DFT results

| Formula | Symmetry | System | Method | Remark | Result |
|---|---|---|---|---|---|
| monoclinic CdMg2ZnS3Se | Cm, no. 8 | - | r2SCAN | - | average nearest-neighbor distance around Zn (CN = 4) 2.388 Å; average nearest-neighbor distance around Mg (CN = 4) 2.474 Å |
| SrAl2Si2 | P-3m1 | Ga substituting for Al, 1 in 12 | PBEsol | - | substitution energy 0.16 eV |
| Y2ScSb3 | Immm | - | PBEsol | doubtful: it includes the strain energy of another functional's geometry | ΔHf -1.11 eV per atom |
| double perovskite Ba2LiReO6 | - | - | SevenNet-l3i5 (machine-learned potential) | - | ΔHf -2.33 eV per atom |
| InGa5P3As3 | P31m | - | PBE | - | empirical Vickers hardness estimate 6.178 GPa; aggregate compressional wave velocity VP 5.055 km/s; speed of sound (shear waves, polycrystal) 2.958 km/s; Debye temperature from elastic constants 342.8 K |
| tetragonal titanium aluminide | P4/nmm, no. 129 | (100) facet, d_slab = 5.6 Å | r2SCAN | - | electronic DOS in a window of about ±0.2 eV centered on the Fermi energy 0.709 states/eV per atom |
| rhombohedral Cd2Zn3S4Te | R3m, no. 160 | - | PBE | - | mean atomic volume 24.2 A^3/atom |
| cubic gallium phosphide | - | substitutional Mg impurity at the Ga site, dopant: Mg, 25% | PBE | - | a-axis lattice constant 5.588 Å; mean distance between the dopant and its 4 nearest neighbours 2.498 Å; lattice volume change on a per-atom basis 4.533 % |